{"formula": "β-CuPd", "xc": "DFT-LDA", "remark": "doubtful", "mean density of states in a window of roughly ±0.2 eV centred on EF [states/eV per atom]": 0.703}
{"formula": "L12 GaNi3", "xc": "DFT-LDA", "mean density of states in a window of roughly ±0.2 eV centred on EF [states/eV per atom]": 1.204, "avg. Fermi velocity vF [10⁵ m/s]": 2.058, "largest local spin magnetic moment μ_spin [μ_B]": 0.000}
{"formula": "CoO4Sb", "sg": "#119", "xc": "DFT (PBE)", "mean density of states in a window of roughly ±0.2 eV centred on EF [states/eV per atom]": 0.368, "spin polarisation in the vicinity of the Fermi level [%]": -52.15}
{"formula": "AuGaSe2", "sg": "#156", "xc": "PBE+D3(BJ)+SOC", "mean density of states in a window of roughly ±0.2 eV centred on EF [states/eV per atom]": 0.263, "avg. Fermi velocity vF [10⁵ m/s]": 3.467}
{"formula": "PdPtS2", "sg": "#164", "xc": "DFT (PBEsol)", "mean density of states in a window of roughly ±0.2 eV centred on EF [states/eV per atom]": 0.418}
{"formula": "2H-NbSe2", "sg": "#194", "case": "+1% (0001) biaxial strain", "xc": "DFT-LDA", "mean density of states in a window of roughly ±0.2 eV centred on EF [states/eV per atom]": 0.931}
{"formula": "Pd2Ni3", "sg": "R-3m", "xc": "DFT (PBEsol)", "mean density of states in a window of roughly ±0.2 eV centred on EF [states/eV per atom]": 1.715, "spin polarisation in the vicinity of the Fermi level [%]": -77.76, "largest local spin magnetic moment μ_spin [μ_B]": 0.840}
{"formula": "Heusler MnNi2Sn", "case": "-0.8% (111) biaxial strain", "xc": "DFT-LDA", "mean density of states in a window of roughly ±0.2 eV centred on EF [states/eV per atom]": 0.696, "avg. Fermi velocity vF [10⁵ m/s]": 4.022, "spin polarisation in the vicinity of the Fermi level [%]": -31.06, "largest local spin magnetic moment μ_spin [μ_B]": 3.185, "elastic strain energy [meV per atom]": 1.837, "average in-plane stress (σxx + σyy)/2 (tensile > 0) [GPa]": -2.755}